Computed values

Q: What does r2SCAN ΔSCF on r2SCAN+rVV10 geometries give for a surface Hf atom (bonded to 6 O, and to N of the adsorbate; 0.9 Å below the adsorbate-free surface's top heavy atom) beside the adsorbed product of the step O-H* + Hf(NMe2)4 → O-Hf(NMe2)3* + HNMe2 on OH-terminated m-HfO₂(001) (7.6 bridging OH nm⁻²) (coverage 0.95 × 10¹⁴ cm⁻²) (remark: its lab check passed, but had no case like this; the product may have lower forms; less sure for a transition metal in a compound)?
A: The XPS chemical shift of Hf 4f7/2 from the substrate component is -0.05 eV, the initial-state contribution to the Hf 4f7/2 core-level shift relative to the substrate peak is -0.11 eV and the Hf 4f7/2 core-level shift from the substrate line (final-state part only) is 0.06 eV.